DFT results

A freestanding sheet of NbWS2Te2 (Cm, no. 8) (2 layers) was studied in HSE06+D3(BJ), where its computed energy gap equals 0.00 eV. Within r2SCAN meta-GGA, Ge-site Sb (site 6 of 7) in Ge7S2Se2Te3 (Cm, no. 8) (1 in 28) is found to have a substitutional energy of 0.80 eV.